Simulation summary

Q: What does HSE06 on r²SCAN geometries give for an O atom (bonded to 2 In, 1 Ga and 1 Zn at 1.85 to 2.24 Å) in InGaZnO4 (amorphous, low density, 5.53 g/cm³) (no defects, quench #7) (remark: such values missed their lab check; a learned potential made the glass)?
A: The ¹⁷O NMR quadrupolar coupling parameter C_Q is 3.63 MHz.